ferroelectric orthorhombic HfO2, oxygen-site fluorine complexed with hafnium-site aluminum, -1 charge state, spin-1/2, at the O site with 3 Hf neighbors at an average distance of 2.10 Å, near-C1 symmetry by HSE06 (remark: this charge is never the stable one; the electron may be partly the host's own) → net spin magnetization summed over all Al sites 0.00 electrons, net spin magnetization summed over all F sites 0.07 electrons, net spin magnetization summed over all Hf sites 0.62 electrons, net spin magnetization summed over all O sites 0.31 electrons
initially bare TiN(100), then modified (added H: 5.6 per nm²), recoil ejection of TiH from the surface, kick along the outward normal to the group TiH as a whole, which has 4 Ti-N and 1 Ti-H bonds to the surface and whose Ti lies 2.19 Å below the highest atom, 0.71 nm² cell at 0 K by r2SCAN (remark: not checked against measurements) → frozen-fragment dissociation energy for loss of neutral TiH 7.80 eV
reaction SiH3N(CH3)2* → N(CH3)2* + SiH3* on Si-terminated MnP-type RhSi(011) (axes b < a < c) precovered with 3.8 CH2CHCH2 per nm², surface cell area 1.58 nm² by rev-vdW-DF2 (remark: this method missed its lab check on clean surfaces' barriers; the layer has a lower arrangement that the search missed; the layer rearranges into a higher form than its reference, and a lower one may exist; any barrier to entering the layer is left out; only an estimate, as no saddle converged) → TS energy vs. gas-phase reactant -0.55 eV
Pca21-phase Hf0.5Zr0.5O2 with strontium on 3.12% of its cation sites, 1.56% of its O sites vacant to compensate and a further 1.56% vacant without compensation, fully relaxed, one Zr16Hf15SrO62 SQS, uniform switching through the tetragonal P4_2/nmc structure by r²SCAN+rVV10 (remark: not checked against measurements) → polarization switching barrier 55.9 meV per formula unit, energy difference between the reversed and initial states at fixed dopant positions 32.0 meV per formula unit, switched charge density along c divided by two (Ps) 47.9 μC cm⁻²